Al2In2AsP3 (space group P3m1) | HSE06 | lowest zone-center optical phonon frequency (negative if imaginary) 45.74 1/cm
indium bismuthide (space group I4/m) | MACE-MPA-0 (machine-learned potential) | formation enthalpy 0.02 eV atom⁻¹
Ca2Cs2AsSb (space group P4mm) | PET-OMAD-S (machine-learned potential) | bulk modulus B 19 GPa
CGe13 (space group I-4m2) | PET-OMat-S (machine-learned potential) (remark: without LO-TO splitting) | highest optical phonon frequency at Γ 450 1/cm
intermetallic Hf2TaCu (space group P4/mmm) | r2SCAN | N(E) within ~0.2 eV of EF 0.938 states/eV per atom | average Fermi velocity 3.326 10⁵ m/s | direction-averaged Drude plasma frequency 4.492 eV | intraband plasma energy for polarisation parallel to the basal plane 5.007 eV | ωp ∥ c 3.224 eV | orientationally averaged ρλ figure of merit 10.37 10⁻¹⁶ Ω m²
intermetallic CaAuAg3 (space group I4mm) | PBEsol | N(E) within ~0.2 eV of EF 0.387 states/eV per atom
Ta3MoSi2C2 (space group P3m1) | PBEsol (remark: without LO-TO splitting) | highest optical phonon frequency at Γ 653 1/cm
CeCuGe (cerium copper germanide) (space group P63/mmc), +0.8% biaxial strain parallel to (0001) | PET-OMat-S (machine-learned potential) (remark: without LO-TO splitting) | highest optical phonon frequency at Γ 217 1/cm
Ag2B2Te2SSe (space group C2) | PBEsol | electron effective mass 0.23 m0
niobium ditelluride (space group R3m) | r²SCAN+D3(BJ) | lowest zone-center optical phonon frequency (negative if imaginary) 100.7 1/cm
CsZnCuSe2 (cesium zinc copper selenide) (space group Cmme) | PET-OMat-S (machine-learned potential) | lowest zone-center optical phonon frequency (negative if imaginary) -32.92 1/cm
Pb3ZnMg2Se3Te3 (space group Cm), lattice fixed to that of Mg2ZnCd3Se3Te3 | PBEsol | lowest zone-center optical phonon frequency (negative if imaginary) 32.06 1/cm
Hf3ZrC (hafnium zirconium carbide) (space group Pm-3m) | r2SCAN | average volume per atom 19.0 Å3/atom
intermetallic Mg2WPt3 (space group P4/mmm) | r²SCAN+D3(BJ) | average volume per atom 15.2 Å3/atom
intermetallic NbMoAg2Al4 (space group P-4m2) | PET-OMat-S (machine-learned potential) | lowest zone-center optical phonon frequency (negative if imaginary) 78.89 1/cm
SiN2 (space group Pa-3), +1.2% biaxial strain parallel to (001) | PBE0 | computed band gap 7.35 eV
AlGa3PAs3 (space group Pmm2), +1% biaxial strain parallel to (001) | mBEEF (remark: doubtful: the cell may not be fully relaxed) | strain energy 2.960 meV/atom | average in-plane stress (tensile positive) 1.801 GPa
intermetallic BaCa (space group P4/mmm) | MS1 | average volume per atom 55.6 Å3/atom
intermetallic Rh5Sn (space group R32) | vdW-DF3-opt2 | average volume per atom 14.7 Å3/atom
intermetallic InGa2Zn (space group P4/mmm) | HSE06 (remark: doubtful: it relaxed to a cell whose proportions differ from the given one's by over 8%) | lowest zone-center optical phonon frequency (negative if imaginary) -30.40 1/cm
Cu4Si (copper silicide) (space group I4/m) | LDA | lowest zone-center optical phonon frequency (negative if imaginary) 149.4 1/cm
Co2AlGe (cobalt aluminum germanide) (space group P4/mmm) | r2SCAN | lowest zone-center optical phonon frequency (negative if imaginary) 167.6 1/cm
Ag4Pt2GaGe (space group P-6m2), on the lattice of Mg4Pt2GaGe | HSE06 | computed band gap 0.00 eV
MgK2BrClI2 (space group Immm) | PBEsol (remark: doubtful: the cell and its end members may not have kept one structure) | ΔE_mix vs. I4/mmm K2MgCl2I2 and I4/mmm K2MgBr2I2 0.935 meV/atom